First-principles data

At the r2SCAN level, KLi2PS4 (I-42m) shows a formation energy from the elements of -1.15 eV atom⁻¹.
At the r2SCAN+rVV10 level, AlNiW2 (Pmm2) shows a formation energy from the elements of 0.12 eV atom⁻¹.
At the PBEsol level, BiI6In2Rb (R3) shows a formation energy from the elements of -0.80 eV atom⁻¹.
According to PET-OMat-S (machine-learned potential), CoNiCd2 (P4/mmm) has a formation energy from the elements of 0.24 eV atom⁻¹.
According to PBEsol, AuCrSe4 (P2/m) has a formation energy from the elements of -0.25 eV atom⁻¹.
According to r2SCAN, Ru3TaTiW (P3m1) has a formation energy from the elements of -0.27 eV atom⁻¹.
According to r2SCAN+rVV10+SOC, AuCuIn4Sc6 (I4/mmm) has a formation energy from the elements of -0.58 eV atom⁻¹.
At the rev-vdW-DF2 level, NiY2Zn (Amm2) shows a formation energy from the elements of -0.39 eV atom⁻¹.
At the rev-vdW-DF2 level, NaSeTeTl (I212121) (remark: doubtful: it includes the strain energy of another functional's geometry) shows a formation energy from the elements of -0.41 eV atom⁻¹.
According to SCAN, ordered Mg0.75Zn0.25S0.25Te0.75 (Pmm2) (remark: doubtful: it includes the strain energy of another functional's geometry) has a formation energy from the elements of -1.00 eV atom⁻¹.
According to AM05, AgAs2CuSr2 (P-6m2) has a formation energy from the elements of -0.75 eV atom⁻¹.
At the SevenNet-l3i5 (machine-learned potential) level, Au4CuNi (P4/mmm) shows a formation energy from the elements of 0.08 eV atom⁻¹.
At the PBEsol level, Pd7Sn (Fm-3m) shows a formation energy from the elements of -0.28 eV atom⁻¹.
At the PBEsol level, Cl6INa (R-3) shows a formation energy from the elements of -0.64 eV atom⁻¹.
At the SevenNet-0+D3(BJ) (machine-learned potential) level, LaBiIn2O6 (Imm2) shows a formation energy from the elements of -2.03 eV atom⁻¹.
At the HSE06 level, GeNi2PY (I4mm) shows a formation energy from the elements of -0.97 eV atom⁻¹.
At the SCAN level, InSe2Y (R-3m) (remark: doubtful: it includes the strain energy of another functional's geometry) shows a formation energy from the elements of -1.48 eV atom⁻¹.
According to PBEsol, Co3FeSn8 (P422) has a formation energy from the elements of -0.11 eV atom⁻¹.
At the PET-MAD-S 1.6 (machine-learned potential) level, ordered Cs3Au2Br0.5Cl0.5 (I4/mmm) shows a formation energy from the elements of -0.96 eV atom⁻¹.
According to PBEsol, AlB4N5 (Imm2) has a formation energy from the elements of -1.22 eV atom⁻¹.
At the LDA level, TaZr3 (Pmm2) (remark: doubtful: it includes the strain energy of another functional's geometry) shows a formation energy from the elements of 0.14 eV atom⁻¹.
At the vdW-DF3-opt2 level, Heusler TiPd2Sn (Fm-3m) shows a formation energy from the elements of -0.61 eV atom⁻¹.
According to rSCAN, GaAlBN3 (Imm2) (remark: doubtful: it includes the strain energy of another functional's geometry) has a formation energy from the elements of -0.87 eV atom⁻¹.
At the r2SCAN level, ordered Ba0.5Sr0.5RhCoAs2 (C222) shows a formation energy from the elements of -0.73 eV atom⁻¹.